Computed values

Task: estimate the r2SCAN+rVV10 shifted to the HSE06 gap result for RbZnRuBr$_6$ (space group P312).
Answer: refractive index at long wavelengths 1.98, electronic permittivity 3.90, refractive index at 589 nm 1.92, birefringence at long wavelengths 0.137, birefringence at 589 nm 0.148 and onset of direct absorption at 1 per μm 1.89 eV

Q: What does r2SCAN+rVV10 shifted to the HSE06 gap give for KNaThBr6 (space group P-31c)?
A: The refractive index at long wavelengths is 1.72, the electronic permittivity is 2.97, the refractive index at 589 nm is 1.75, the birefringence at long wavelengths is 0.006, the birefringence at 589 nm is 0.007 and the Abbe number is 33.

Q: What does r2SCAN shifted to the HSE06 gap give for NaBeB3O6 (space group Pna21)?
A: The refractive index at long wavelengths is 1.53, the electronic permittivity is 2.33, the refractive index at 589 nm is 1.54, the birefringence at long wavelengths is 0.068, the birefringence at 589 nm is 0.070 and the Abbe number is 76.

Task: estimate the r2SCAN+rVV10 shifted to the HSE06 gap result for Rb2TaBr4Cl2 (space group C2/m).
Answer: refractive index at long wavelengths 1.92, electronic permittivity 3.70, refractive index at 589 nm 1.93, birefringence at long wavelengths 0.020, birefringence at 589 nm 0.160 and onset of direct absorption at 1 per μm 1.59 eV